formula  symmetry  functional  remark  result  experimental value
Ti3O  #63  MACE-MPA-0 (machine-learned potential)  -  lowest zone-center optical phonon frequency (negative if imaginary) 90.76 cm^-1  -
rhombohedral trinickel diselenide  #155  MACE-MPA-0 (machine-learned potential)  -  heat of formation -0.3 eV/atom  formation enthalpy -179.5 kJ/mol (298.15 K, direct reaction calorimetry)
AgBiS2  P-4m2  LDA  doubtful: it includes the strain energy of another functional's geometry  heat of formation -0.1 eV/atom  AgBiS2 (phase not stated): formation enthalpy -118.6 kJ/mol (298 K, EMF)
VMnZn  #107  MACE-MPA-0 (machine-learned potential)  -  G_VRH 73.29 GPa; Hill Young's modulus E_H 184.8 GPa; stiffness matrix element C11 203.8 GPa; stiffness matrix element C12 105.0 GPa; stiffness matrix element C13 85.37 GPa; stiffness matrix element C33 200.7 GPa  -